Task: estimate the MN15-L result for Y₂Ag₂Te (P-6m2) (on the lattice of Y2Cu2Te).
Answer: density of states within about 0.2 eV of the Fermi level 0.531 states/eV per atom

Task: estimate the DFT-PBEsol result for GeSi3C6 (Cm) (at 10 GPa).
Answer: density of states within about 0.2 eV of the Fermi level 0.164 states/eV per atom

Task: estimate the DFT-PBEsol result for Sn₇C₃ (Imm2).
Answer: density of states within about 0.2 eV of the Fermi level 0.247 states/eV per atom

Task: estimate the vdW-DF3-opt1 result for ordered Ba₁.₅Ca₀.₅Mg (P4/mmm).
Answer: density of states within about 0.2 eV of the Fermi level 1.126 states/eV per atom

Task: estimate the optB88-vdW result for hexagonal close-packed Zn (started as hcp).
Answer: density of states within about 0.2 eV of the Fermi level 0.188 states/eV per atom, mean Fermi velocity 14.32 10⁵ m/s, Drude plasma energy (mean over directions) 9.226 eV, Drude plasma energy (in the basal plane) 8.649 eV, Drude plasma energy (along c) 10.28 eV and resistivity times mean free path, ρλ (mean over directions) 9.129 10⁻¹⁶ Ω m²
In experiments on Zn (P63/mmc), the plasma energy is 10.01 eV and the plasma energy is 10 eV.

Task: estimate the DFT-r2SCAN result for GeSb₂Se₂Te₂ (R-3m) (+1% biaxial strain in the (10-10) plane).
Answer: density of states within about 0.2 eV of the Fermi level 0.108 states/eV per atom, energy relative to the unstrained cell 1.520 meV/atom and mean in-plane stress, positive in tension 0.870 GPa

Task: estimate the AM05 result for Co₃Al (Fm-3m).
Answer: density of states within about 0.2 eV of the Fermi level 1.258 states/eV per atom, mean Fermi velocity 2.055 10⁵ m/s, spin polarisation near the Fermi level -65.56 % and largest spin moment on one atom 1.641 μB

Q: What does revTPSS give for rutile RuO₂ (+3.6% shear strain between [110] and [001])?
A: The density of states within about 0.2 eV of the Fermi level is 0.549 states/eV per atom.

Task: estimate the vdW-DF3-opt2 result for ordered BaZn₂AlSi₀.₅Ge₀.₅ (Amm2) (-2.25% uniaxial strain along [001]).
Answer: density of states within about 0.2 eV of the Fermi level 0.387 states/eV per atom, energy relative to the unstrained cell 2.986 meV/atom and uniaxial stress, positive in tension -1.701 GPa

Q: What does DFT (LDA) give for Co₂Si (Fm-3m)?
A: The density of states within about 0.2 eV of the Fermi level is 1.474 states/eV per atom, the mean Fermi velocity is 2.963 10⁵ m/s, the spin polarisation near the Fermi level is -22.70 % and the largest spin moment on one atom is 0.180 μB.

Q: What does DFT-PBEsol give for Mg2Pd3Ga (P-3m1) (on the lattice of Mg2Pd3Sn)?
A: The density of states within about 0.2 eV of the Fermi level is 0.416 states/eV per atom, the Drude plasma energy (mean over directions) is 6.881 eV, the Drude plasma energy (in the basal plane) is 6.958 eV, the Drude plasma energy (along c) is 6.725 eV, the resistivity times mean free path, ρλ (mean over directions) is 9.058 10⁻¹⁶ Ω m² and the resistivity times mean free path, ρλ (in the basal plane) is 8.808 10⁻¹⁶ Ω m².

Task: estimate the DFT-r2SCAN result for CuSiAsTe (R3m).
Answer: density of states within about 0.2 eV of the Fermi level 0.248 states/eV per atom and mean Fermi velocity 3.951 10⁵ m/s